Calculated properties

2H-MoTe2 in #194, Au substituting for Mo (Au_{Mo})
functional: HSE
remark: this charge state isn't settled
nearest-neighbour Au–Te distance, charge state -2: 2.62 Å
off-center displacement of Au (charge state -2): 0.81 Å